{"compound": "In6C3Te2S", "space_group": "Cm", "method": "GGA-PBEsol", "remark": "doubtful: it includes the strain energy of another functional's geometry", "mixing energy relative to In2CTe and In2CS in the R3m structure [meV/atom]": 3.758}